Computed values

tetragonal W4GeSi7 [P4mm, no. 99] by r2SCAN => length of lattice vector a 4.563 angstrom, lattice parameter c 7.849 angstrom, density 10.21 g/cm³, avg. NN distance rNN 2.586 angstrom